| compound | space group | system | theory | remark | calculated band gap [eV] |
|---|---|---|---|---|---|
| monoclinic K$_{2}$AlGaS$_{4}$ | C2 | - | DD-r²SCANH | - | 5.51 |
| trigonal Ga$_{3}$Al$_{3}$As$_{2}$Sb$_{4}$ | P3m1 | under biaxial strain of -0.8% in the (10$\bar{1}$0) plane | optPBE-vdW | - | 0.00 |
| rhombohedral Ti$_{2}$NbCo$_{6}$Ni$_{3}$ | R3m | under biaxial strain of +0.5% in the (11$\bar{2}$0) plane | r²SCAN | - | 0.00 |
| SnPb5O8 | P-1 | - | PBE0 | - | 4.20 |
| hexagonal TaCuSi | P6$_{3}$/mmc | keeping the HfCuSi lattice | r²SCAN | - | 0.00 |
| orthorhombic TaIr | Pnma | keeping the TaCo lattice | HSE06 | - | 0.00 |
| tetragonal ScRuC$_{2}$ | P4/nmm | keeping the ScFeC$_{2}$ lattice | HSE06 | - | 0.00 |
| orthorhombic Hf$_{2}$NbFe$_{4}$Ge$_{4}$ | Immm | NM calculation | BEEF-vdW | - | 0.00 |
| tetragonal MgHgPb$_{2}$As$_{4}$ | I$\bar{4}$ | - | TPSSh | - | 0.00 |
| monoclinic InSb$_{3}$S$_{2}$Te$_{4}$ | Pm | under biaxial strain of +1% in the (001) plane | r²SCAN50 | - | 2.12 |
| orthorhombic Au$_{7}$AgCuSn$_{3}$ | Imm2 | uniaxial strain ∥ [010]: -2.4% | HSE06 | - | 0.00 |
| rhombohedral Co$_{5}$Pd$_{3}$ | R3m | at p = 10 GPa | r²SCAN+rVV10 | - | 0.00 |
| rhombohedral HfTi$_{3}$C$_{3}$Si | R3m | uniaxial strain ∥ [0001]: +1% | revTPSS | - | 0.00 |
| In6N3P2As | Pmm2 | - | PBEsol+D3(BJ) | - | 0.00 |
| orthorhombic Ba$_{4}$YSbO$_{8}$ | Cmmm | - | DD-r²SCANH | - | 5.59 |
| Hf2MnCo3 | R-3m | -0.5% biaxial strain in the (0001) plane | LDA | - | 0.00 |
| NaTlZn2P2 | P-3m1 | - | LDA | - | 0.44 |
| triclinic C$_{28}$H$_{26}$N$_{4}$S$_{4}$ | P$\bar{1}$ | at p = 4.5 GPa | PBEsol+D3(BJ) | - | 0.63 |
| AuTlCl4 | C2/m | - | PBE0 | - | 3.21 |
| tetragonal EuAgSF | P4/nmm | - | GGA-PBEsol | - | 0.00 |
| Pb2CoNbO6 | Fm-3m | - | r²SCAN | doubtful: two programs disagree under PBEsol | 1.33 |
| P2S3 | Pnma | - | HSE06+D3(BJ) | - | 1.42 |
| orthorhombic Y$_{4}$CuAuZn$_{2}$ | Pmm2 | - | GGA-PBEsol | - | 0.00 |
| rhombohedral UO$_{2}$H$_{2}$ | R$\bar{3}$m | - | TASK | - | 2.75 |